Compound, System, Method, Remark, Result
a-InGaZnO₄ obtained at a quenching rate of 270 K ps⁻¹, "Ga atom (bonded to 4 O; 3.08 Å from the defect) at interstitial H (charge -1; as a hydroxyl; nearest metals Zn at 2.5 Å, Ga at 2.8 Å, In at 2.9 Å, Zn at 3.0 Å and Ga at 3.1 Å)", HSE06 on r²SCAN geometries, "such values missed their lab check; a learned potential made the glass; metals trap two of the electrons, and in HSE06 such forms are almost never as stable as charge +1; includes a lasting rearrangement of the glass", NQCC C_Q for Ga-71 17.2 MHz
heavily Nb-doped In₂O₃ (Ia-3) with 3.12% substitution on the In sublattice (9.5×10²⁰ cm⁻³), "neutral impurity under periodic boundary conditions, site surrounded by 6 O, site-symmetry group 2, cell held at the undoped r2SCAN lattice, without spin-orbit coupling", r2SCAN, "the same calculation in HSE06 missed its lab check; another form is close in energy, and other methods may prefer it", Fermi energy referenced to the VBM 3.269 eV; energy upshift ΔE of the fundamental absorption edge 1.647 eV